When Al is calculated with DFT-PBE, the bulk modulus is 78 GPa. Measurements on it find a bulk modulus of 70 GPa. When cubic RbF in F-43m, No. 216 is calculated with MACE-MPA-0 (machine-learned potential), the bulk modulus is 18 GPa. In the lab, RbF (rocksalt, Fm-3m) shows a bulk modulus of 26.2 GPa (293 K). When trigonal WMo2N3 in P-3m1, No. 164 is calculated with PET-MAD-S 1.6 (machine-learned potential), the bulk modulus is 308 GPa. When rhombohedral BiSbSTe2 in R3m, No. 160 is calculated with PBE+D3(BJ), the bulk modulus is 40 GPa.